IPZn2 in No. 115; evGW0; calculated electronic band gap: 2.30 eV
HfSnO3 in R3m; HSE06; calculated electronic band gap: 3.74 eV
Cl2KTl in No. 123; HSE06; calculated electronic band gap: 3.42 eV
barium metatitanate in No. 127; r2SCAN; calculated electronic band gap: 2.57 eV; vs measured: BaTiO3 (tetragonal, P4mm): band gap 3.2 eV